{"formula": "carbon-doped oxide (SiCOH) with two CH3 for every three Si (amorphous Si27C18O45H54 model)", "case": "one Kr atom, most stable site in a single supercell, center 2.64 Å from the nearest unperturbed host atom, shortest guest–host distance d(Kr–H) = 2.87 Å", "xc": "PBE0-D3(BJ) on r²SCAN+rVV10 geometries", "remark": "not checked against measurements; the glass is a bond-switching model", "insertion energy (from the gas phase, negative when bound) [eV]": -0.13}